Simulation summary

At the r2SCAN+rVV10 level, PuAuBi2 (space group P4/nmm) shows an occupied Bi 6s band centre relative to EF of -11.01 eV, an occupation n_6p per Bi atom of 3.2 and an occupied Bi 6p band centre relative to EF of -2.81 eV.